Calculated properties

scheelite HfGeO<sub>4</sub>, +4.5% shear strain between [100] and [001] | r2SCAN (remark: doubtful) | directional harmonic mean hole mass ⟨1/m<sub>h</sub>*⟩⁻¹ 1.360 m₀